{"compound": "Ca2GaPt4Si3", "space_group": "P-4m2", "system": "V_Si (q = 0) center (4-fold site), 40-atom supercell", "method": "N12", "density of electronic states g(E) within roughly 0.4 eV on either side of the Fermi level [states/eV per atom]": 0.509}
{"compound": "Cu3LiMnS4", "space_group": "P-43m", "system": "Cu_Mn (q = 0) center, 36-atom supercell", "method": "PBEsol", "cell spin magnetic moment [Bohr magnetons]": 6.121, "maximum local spin moment [Bohr magnetons]": 2.381}
{"compound": "RbKS", "space_group": "Pnma", "system": "(010) surface, 9.9 Å film", "method": "N12-SX", "calculated minimum vertical band gap [eV]": 2.407}
{"compound": "Rh2TaZn", "space_group": "I4/mmm", "system": "Cu_Rh center, substituted fraction x = 1/16", "method": "HSE06", "density of electronic states g(E) within roughly 0.4 eV on either side of the Fermi level [states/eV per atom]": 0.307}